A surface O atom (bonded to 3 Hf; 1.7 Å below the surface's top heavy atom; one of 4 alike) of monoclinic HfO2 with a fluorinated (001) face carrying bridging fluorine at an areal density of 7.6 nm⁻² was studied in r2SCAN+rVV10 (remark: one of several forms of this termination; the surface is metastable, as it has a lower form), where its shortest O-Hf bond distance equals 2.03 angstrom and its maximum bond distance r_max(O–Hf) equals 2.20 angstrom.